DFT results

(010) HgZnS2 surface [Cm], 7.9-Å-thick slab by DFT-r2SCAN → specific surface energy 0.34 J m⁻²
(001) Ta2MoGe2Si4 surface [C2], 6.6-Å-thick slab by DFT-r2SCAN → specific surface energy 2.07 J m⁻²
V3Ir [Fm-3m], (110) surface, 6.3 Å film by MACE-MPA-0 (machine-learned potential) → specific surface energy 2.58 J m⁻²
(11-20) Y2TeS surface [R3m], 9.9-Å-thick slab by MACE-MPA-0 (machine-learned potential) → specific surface energy 0.84 J m⁻²
(10-10) Y3CuAl5 surface [P-62m], 18.1-Å-thick slab by DFT-r2SCAN → specific surface energy 1.34 J m⁻²
TiPo [P63/mmc], (10-10) surface, 12.9 Å film by DFT (LDA) → specific surface energy 0.56 J m⁻²
(001) Al5S8 surface [F-43m], 14.7-Å-thick slab by optB88-vdW (remark: doubtful: it includes the strain energy of another functional's geometry) → specific surface energy 0.40 J m⁻²
CrAlF6 [R-3], (11-20) surface, 9.9 Å film by DFT (LDA) (remark: doubtful: it includes the strain energy of another functional's geometry) → specific surface energy 1.14 J m⁻²
(010) La3Pd2Sn4 surface [C2/m], 4.7-Å-thick slab by DFT-HSE06 (remark: doubtful: it includes the strain energy of another functional's geometry) → specific surface energy 0.92 J m⁻²
(11-20) Al2PAs surface [P-6m2], 5.5-Å-thick slab by DFT (LDA) (remark: doubtful: it includes the strain energy of another functional's geometry) → specific surface energy 0.65 J m⁻²
(110) ZnAl3 surface [P4/mmm], 8.0-Å-thick slab by DFT-r2SCAN → specific surface energy 1.06 J m⁻²
(10-11) AlB2-type yttrium diboride surface, 11.4-Å-thick slab by DFT (LDA) (remark: doubtful: it includes the strain energy of another functional's geometry) → specific surface energy 2.10 J m⁻²
(100) Cd2Zn3S5 surface [C2], 17.6-Å-thick slab by DFT-PBEsol → specific surface energy 0.89 J m⁻²
(110) ScZrRuFe surface [F-43m], 6.7-Å-thick slab by MACE-MPA-0 (machine-learned potential) → specific surface energy 1.76 J m⁻²
(110) Fe4Pt surface [I4/m], 9.2-Å-thick slab by MACE-MPA-0 (machine-learned potential) → specific surface energy 2.45 J m⁻²
(001) YPdGa surface [Pnma], 11.3-Å-thick slab by DFT-HSE06 (remark: doubtful: it includes the strain energy of another functional's geometry) → specific surface energy 1.56 J m⁻²
(110) Nb4WMo5 surface [P4/mmm], 4.5-Å-thick slab by SevenNet-0 (machine-learned potential) → specific surface energy 2.37 J m⁻²
Sc6FeZn5 [Immm], (001) surface, 13.7 Å film by DFT-PBEsol → specific surface energy 1.42 J m⁻²
(100) TaMo surface [C2/m], 15.9-Å-thick slab by HISS (remark: doubtful: it includes the strain energy of another functional's geometry) → specific surface energy 3.37 J m⁻²
(110) LuZn2 surface [Imma], 3.7-Å-thick slab by DFT-r2SCAN → specific surface energy 1.56 J m⁻²
(100) NaBeP surface [P4/nmm], 11.2-Å-thick slab by DFT-HSE06 → specific surface energy 0.59 J m⁻²
(11-20) Hf2CSe surface [R3m], 10.1-Å-thick slab by DFT-PBEsol → specific surface energy 2.34 J m⁻²
rubidium calcium chloride (RbCaCl3) [P4/mbm], (100)-oriented surface, 3.7-Å-thick slab by HSE12 (remark: doubtful: it includes the strain energy of another functional's geometry) → specific surface energy 0.27 J m⁻²
(110) Ta5Rh4Pt surface [P4/mmm], 4.0-Å-thick slab by DFT-PBEsol → specific surface energy 2.81 J m⁻²